Simulation summary

compound, system, method, remark, result
unsupported ultrathin film of rutile-phase SnO₂ (P42/mnm) consisting of 6 cation planes parallel to (100), "2×1 supercell, 2 × (NH substituted for O) per 30 Å² cell on each surface", r²SCAN+rVV10, not checked against measurements; sensitive to the arrangement of H; the k-mesh can miss a band edge, "electron affinity (E_vac − bulk E_C), higher-E_vac face 5.43 eV; bulk-referenced electron affinity (lower-vacuum-level side) 4.38 eV"
isolated slab with 12 metal-atom layers built from bulk ferroelectric Pca21 HfO₂ in the (011) orientation, "c-axis polarization, per 37 Å² cell: 1 extra F⁻ on the positive side, 1 F in place of O on the negative side", one-shot HSE06 on r²SCAN+rVV10 orbitals and geometries, not checked against measurements; the k-mesh can miss a band edge, E_ea relative to the bulk conduction-band edge (positively polarised face) 3.30 eV; electron affinity from the bulk CBM at the negative polar surface 1.04 eV
a free-standing (110) film of 8 cation layers cut from monoclinic (P21/c) Hf0.5Zr0.5O2, "Hf and Zr in alternate planes, at +3% biaxial strain, bare", one-shot HSE06 on r²SCAN+rVV10 orbitals and geometries, not checked against measurements; the k-mesh can miss a band edge, "electron affinity from the bulk CBM, averaged over both surfaces 1.32 eV"
isolated slab with 8 metal-atom layers built from bulk ferroelectric Pca21 ZrO₂ in the (011) orientation, "c is the polar axis, positive surface N-doped and negative surface F-doped, each on 1 of its O sites per 38 Å² cell", one-shot HSE06 on r²SCAN+rVV10 orbitals and geometries, not checked against measurements; the k-mesh can miss a band edge, E_ea relative to the bulk conduction-band edge (positively polarised face) 1.57 eV; electron affinity from the bulk CBM at the negative polar surface 1.59 eV
a free-standing (100) film of 8 cation layers cut from anatase (I41/amd) TiO2, "2×1 cell, with 2 × (O replaced by 2 F) on each face per 72 Å² cell", one-shot HSE06 on r²SCAN+rVV10 orbitals and geometries, not checked against measurements; one-shot gaps come out too wide in this compound; the k-mesh can miss a band edge, "electron affinity from the bulk CBM, averaged over both surfaces 5.32 eV"
"unsupported ultrathin film of alpha-phase Al₂O₃ (corundum, R3̄c) consisting of 8 cation layers parallel to (0001)", "HCl adsorbed on both surfaces at 1 per 20 Å² each, indexed to lattice parameters 4.8, 4.8 and 13.0 Å", r²SCAN+rVV10, not checked against measurements; sensitive to the arrangement of H; the k-mesh can miss a band edge, "electron affinity from the bulk CBM, averaged over both surfaces 2.14 eV"
free-standing (100) film of 2 cation layers cut from body-centred tetragonal (P42/mnm) GaN, "5.5 x 5.5 x 3.2 Å reference cell for hkl, uncovered surfaces", r²SCAN+rVV10, not checked against measurements; the k-mesh can miss a band edge, "electron affinity from the bulk CBM, averaged over both surfaces 3.42 eV"